Simulation summary

CF2CO on Ru(0001) by RPBE//rev-vdW-DF2 (remark: the same calculation in rev-vdW-DF2 missed its lab check on binding energies) → ΔG_ads (harmonic approximation, 200 °C, 10 Pa) -0.78 eV, ΔG_ads (harmonic approximation, 300 °C, 10 Pa) -0.49 eV, ΔG_ads (harmonic approximation, 400 °C, 10 Pa) -0.20 eV
the aqueous reaction HF + Ti(OH)3(NHTi(OH)3) → Ti(OH)3(NH2) + TiF(OH)3, undissociated molecules at 1 mol/L in pure water, no explicit solvent by ωB97M-V/C-PCM//B3LYP-D4 (remark: checked against only a few measurements) → Gibbs free energy change for the reaction at 25 °C -127.6 kJ/mol
OH-terminated a-WO3 (4.1 OH/nm²) as a model for tungsten native oxide, HfCl4 adsorbed on a full inhibitor layer of bis(dimethylamino)dimethylsilane (bound by SiMe2(NMe2)2 + 2 H* → SiC4H13N* + C2H7N; 2.0 per nm²), less one molecule per cell,, 1.46 nm² cell by r²SCAN+rVV10 (remark: not checked against measurements; one patch of a glass that a learned potential made) → non-dissociative adsorption energy (negative if bound) -2.06 eV
a-InGaO (In:Ga = 3:1), In atom (bonded to 5 O; 3.13 Å from the defect) at interstitial H (charge -1; as a hydroxyl; nearest metals In at 2.6 Å, In at 2.7 Å, In at 2.8 Å, In at 2.9 Å and In at 3.1 Å) by HSE06 on r²SCAN geometries (remark: such values missed their lab check, which had only other elements; a learned potential made the glass; it may ionize in a larger cell; metals trap two of the electrons, and in HSE06 such forms are almost never as stable as charge +1) → ¹¹⁵In NQCC (C_Q) 76 MHz
the reaction Rh(CH3C(O)CHC(CH2)O)(acac)2* → Rh(acac)2* + CH3C(O)CHC(CH2)O* on Rh(111) precovered with 15.9 Si per nm², 1.57 nm² cell, acac: acetylacetonate by r²SCAN+rVV10//rev-vdW-DF2 (remark: this method puts whole depositions too far uphill; the slab's lower magnetic state isn't used) → Δ_rE for separately adsorbed species -2.60 eV
Ga2O3 in the amorphous state, O atom (bonded to 3 Ga; 3.71 Å from the defect) at an O vacancy holding two H (charge +2; as one H on metal and a hydroxyl; the missing O was bonded to 4 Ga; nearest metals Ga at 1.8 Å, Ga at 2.1 Å, Ga at 2.2 Å, Ga at 2.4 Å and Ga at 3.3 Å) by HSE06 on r²SCAN geometries (remark: such values missed their lab check; a learned potential made the glass) → ¹⁷O quadrupole coupling constant (C_Q) 6.26 MHz
InGaZnO4 in the amorphous state, In atom (with a share of the trapped electrons; neighbours O at 2.11, 2.12, 2.26 and 2.41 Å; nearest metal Ga at 2.64 Å; 4.52 Å from the defect) at interstitial H (charge -1; as a hydroxyl; nearest metals Ga at 2.4 Å, Zn at 2.6 Å, In at 2.8 Å, Ga at 3.1 Å and Zn at 3.3 Å) by HSE06 on r²SCAN geometries (remark: such values missed their lab check, which had only other elements; a learned potential made the glass; metals trap two of the electrons, and in HSE06 such forms are almost never as stable as charge +1; includes a lasting rearrangement of the glass) → ¹¹⁵In NQCC (C_Q) -319 MHz, electric-field-gradient (EFG) asymmetry η 0.67
low quartz (silicon(IV) oxide), complex of substitutional carbon on the silicon site and substitutional carbon on the oxygen site, charge -1, spin 1/2, about C1 symmetry, nucleus: Si with 4 O at 1.65 to 1.75 Å and 1 C at 2.08 Å, 2.08 Å from the atom with the most spin by DD-PBE0 on HSE06 geometries (remark: this charge is never the stable one) → integrated spin magnetization in the atom's Voronoi volume -0.007 electrons
Bi in place of Cu at a Σ5 symmetric tilt grain boundary in FCC Cu (boundary plane (210), tilt axis [001]), one Bi atom per 0.14 nm² of boundary, pulled along its normal at 0 K with the lateral lattice held, 30-site bicrystal 3.6 Å across at its narrowest with boundaries 12 Å apart by r2SCAN (remark: not checked against measurements) → relative difference in ideal tensile strength (segregated minus clean boundary) -44.7 %
unsupported 5-cation-layer ZrO2 (101) slab cleaved from the tetragonal P42/nmc phase, indexed on a 3.6 × 3.6 × 5.2 Å cell, at +3% biaxial strain, bare by r²SCAN+rVV10 (remark: not checked against measurements; it may have no barrier to the lower form; only metastable) → vertical distance from cation layer 1 to cation layer 2, counted from the surface and averaged over the upper and lower faces 2.835 Å, vertical distance from cation layer 2 to cation layer 3, counted from the surface and averaged over the upper and lower faces 2.867 Å
the Ti vacancy on Si/Ti-terminated FeB-type TiSi(101), ideal cut, lowest-energy termination by PBEsol (remark: the same calculation in r2SCAN missed its lab check on pure metals' adatoms; a lower path may exist) → migration barrier along [010] 1.90 eV, ΔE_f + ΔE_m for diffusive transport along [010], stoichiometric crystal at 300 °C 2.94 eV
reaction of adsorbed RuH2(PF3)4 with adsorbed H to form adsorbed RuH(PF3)4 and adsorbed H2 on the (110) surface of CsCl-structured RuSi terminated by both Ru and Si by harmonic transition-state theory on RPBE//rev-vdW-DF2 (remark: only an estimate, as no saddle converged) → common logarithm of the rate constant of the forward reaction in s⁻¹ per site, at 200 °C and unit coverages 7.6, common logarithm of the rate constant of the forward reaction in s⁻¹ per site, at 300 °C and unit coverages 8.5, common logarithm of the rate constant of the forward reaction in s⁻¹ per site, at 400 °C and unit coverages 9.1, base-10 logarithm of the per-site reverse rate constant in s⁻¹ at 300 °C and unit coverages 9.2